{"compound": "orthorhombic Al6Ni", "space_group": "Cmcm, no. 63", "method": "PBEsol", "density [g/cm³]": 3.454, "mean distance to the nearest neighbour [Å]": 2.504, "lattice constant a [Å]": 7.491, "lattice constant b [Å]": 6.329, "lattice constant c [Å]": 8.948, "mean distance from the Ni site to its 10 nearest neighbours [Å]": 2.557}
{"compound": "cubic InAuCs2Br6", "space_group": "Fm-3m, no. 225", "method": "PBE", "density [g/cm³]": 5.027, "mean distance to the nearest neighbour [Å]": 3.022, "lattice constant a [Å]": 11.18, "mean distance from the Cs site to its 12 nearest neighbours [Å]": 3.952}
{"compound": "cubic GeTe", "space_group": "Fm-3m", "method": "PBEsol", "density [g/cm³]": 6.488, "mean distance to the nearest neighbour [Å]": 2.948, "lattice constant a [Å]": 5.896, "mean distance from the Te site to its 6 nearest neighbours [Å]": 2.948, "experiment": "density = 5.97 g/cm³ (NaCl type, solid at the melting point), a = 6 Å (cubic rock-salt)"}
{"compound": "monoclinic NiCo2PtSi4", "space_group": "Pm, no. 6", "method": "PBE", "density [g/cm³]": 7.857, "mean distance to the nearest neighbour [Å]": 2.302, "lattice constant a [Å]": 5.213, "lattice constant b [Å]": 3.360, "lattice constant c [Å]": 5.840, "β of the conventional cell [°]": 90.57}